Calculated properties

Sr$_{2}$Pt$_{4}$CuAl$_{3}$ (#115), Zn$_\text{Al}$ (4-fold site), 1 out of 12
functional: PET-OMAD-S (machine-learned potential)
ΔE$_{sub}$: 0.61 eV

ZrIrSn (#190), Au$_\text{Ir}$ (10-fold site), 1 out of 12
functional: vdW-DF-cx
remark: doubtful: it includes the strain energy of another functional's geometry
ΔE$_{sub}$: 0.45 eV